Calculated properties

Q: What does vdW-DF-cx give for the HgZnSeTe(11-20) surface (space group P3m1) (film thickness 4.3 Å) (remark: doubtful: it includes the strain energy of another functional's geometry)?
A: The surface energy is 0.3 J/m2.